Calculated properties

Formula; System; Functional; Remark; Result
sinoite (disilicon dinitride oxide); point defect Va_N, N↑ − N↓ equivalent to 1 μB at q = 0 and 0 μB at q = -1; r2SCAN meta-GGA; "the same atoms are lower as another defect; such values missed their lab check"; "emission width at 0 K (electron capture at charge 0) 0.64 eV; emission width at 0 K (hole capture at charge -1) 0.63 eV"
pristine (001) facet of monoclinic-phase HfO2; ordered monolayer of the thiol C18H38S (R-SH → RS* + H*, R = octadecyl, H* on a surface anion), surface density 2.53 molecules per nm², 2 in each cell; r²SCAN+rVV10 on rev-vdW-DF2 geometries; "not checked against measurements; includes a rearrangement of the surface"; reaction energy per molecule (from the uncoated surface and the gas, negative if favourable) -3.26 eV